Calculated properties

beta-Si3N4, neutral Si self-interstitial (Si_i), 28-atom supercell by PBE0@PBE => computed energy of the lowest unoccupied state relative to the highest occupied state 2.583 eV
ZnSe, (10-10) thin film, thickness ~10 Å, S replacing the outermost Se atoms by HSE06 hybrid DFT => computed bandgap 3.06 eV
MgZnSnGeO6 (R3) by rigid-ion Morse (force field) => elastic modulus C44 49.61 GPa, highest phonon frequency at q = 0 for the cell used in the calculation 808.0 cm-1, alloy formation enthalpy from the R3 parent compounds MgZnSn2O6 and MgZnGe2O6 7.769 meV per atom, Hill-averaged Poisson ratio 0.302, longitudinal wave velocity of the polycrystalline aggregate 6.614 km s⁻¹, v_t (polycrystal) 3.524 km s⁻¹
(100) TiNbO4 surface (Cmmm), 9.9 Å thick film by GGA-PBEsol => WF 4.78 eV